vdW-DF-C09 gives Br3 Ca4 Cl1 S4 Tl4 (R3m) (remark: doubtful: it includes the strain energy of another functional's geometry) an enthalpy of mixing ΔH_mix from the R3m end members CaTlSCl and CaTlSBr of 0.826 meV atom⁻¹.